DFT results

amorphous Ga_1Sn_1O_x by DFT-r2SCAN (remark: a learned potential made the glass; not checked against measurements) → mean m_n* 0.254 m0, ε_∞ 3.95